Simulation summary

formula; space group; case; method; result
FrUS2; P63/mmc; -; r2SCAN+rVV10; cell volume per atom 30.8 Å^3/atom
tetragonal Ti₄CrAu₃; P4/mmm, #123; -; r2SCAN with spin–orbit coupling; "magnetocrystalline anisotropy K 0.16 MJ/m³; E_MAE 0.044 meV per magnetic atom"
trigonal Sr₃Fe(CN)₃; P3̄, #147; -; r2SCAN shifted to the HSE06 gap; "static index of refraction (electronic only) 2.53; electronic dielectric constant 6.46; refractive index n (λ = 589 nm) 2.68; long-wavelength birefringence 0.431; birefringence at a wavelength of 589 nm 1.051; photon energy hν at the 1 per micron onset of direct absorption 1.34 eV"
monoclinic La₆Au₂ON; P2₁/c, #14; 197Au Mössbauer spectrum; r2SCAN+rVV10; "Au quadrupole splitting 1.24 mm/s; EFG Vzz (Au) 11.4 ×10²¹ V/m²; Au quadrupolar asymmetry parameter ηQ 0.40"
AgIn5Se4S4; P-42m; -; HSE06 with spin–orbit coupling; intrinsic thermopower at 600 K with a scattering rate proportional to the density of states -968 uV/K
monoclinic IrPt₂Ga₈; C2/m, #12; -; DFT (r2SCAN); "EFG Vzz (Ir) 18.4 ×10²¹ V/m²; Ir quadrupolar asymmetry parameter ηQ 0.41; magnitude of CQ(Ir) 364 MHz; highest nuclear quadrupole resonance frequency of iridium 187 MHz; EFG Vzz (Pt) 10.7 ×10²¹ V/m²; Pt quadrupolar asymmetry parameter ηQ 0.96"
orthorhombic Sr₂CaPt; Cmcm, #63; -; r2SCAN+rVV10; "EFG Vzz (Pt) 8.60 ×10²¹ V/m²; Pt quadrupolar asymmetry parameter ηQ 0.94"
CoNi2PdN; P4/mmm; -; r2SCAN with spin–orbit coupling; Pd orbital moment for magnetization along the a axis 0.028 μB
NaBaP3O9; P212121; at 600 K; DFT (r2SCAN); ω at 90% κph accumulation 542 cm⁻¹
orthorhombic NbFeRuPt; Pmmm, #47; -; r2SCAN with spin–orbit coupling; "Fe orbital moment for magnetization along the a axis 0.055 μB; Ru orbital moment for magnetization along the a axis 0.022 μB; orbital moment μL of Nb for b-axis magnetisation -0.017 μB; orbital moment μL of Fe for b-axis magnetisation 0.052 μB"
monoclinic Mg₂Au₂Al₃; C2/m, #12; 197Au Mössbauer spectrum; DFT (r2SCAN); "Au quadrupole splitting -1.14 mm/s; EFG Vzz (Au) -10.7 ×10²¹ V/m²; Au quadrupolar asymmetry parameter ηQ 0.17"
hexagonal Sc₆MnSb₂; P6̄2m, #189; -; r2SCAN with spin–orbit coupling; "μ_orb of Mn (spins ∥ c) 0.008 μB; Mn orbital moment for magnetization along the a axis 0.008 μB"